With HSE06, we obtain for the (100) surface plane of RaMnSbF (space group P4/nmm, #129) (4.5 Å thick film) (remark: not the ground state; doubtful: it includes the strain energy of another functional's geometry) a surface energy per unit area of 0.6 J m-2.